Simulation summary

Within r²SCAN+D3(BJ), Sc$_5$Bi$_3$O$_4$S$_8$ [Imm2] is found to have an E$_{mix}$ (ref. Bi$_2$OS$_2$ and Sc$_2$OS$_2$, both P4/nmm) of 66.07 meV per atom.